Co₂PtAl₂ [No. 139]
functional: DFT-PBEsol
net spin moment: 0.5 μB/atom

ordered NiTe₀.₅Se₀.₅ [No. 187]
functional: DFT-PBE
N(E) within ~0.2 eV of EF: 0.649 states/eV per atom
mean Fermi velocity ⟨vF⟩: 4.128 10⁵ m/s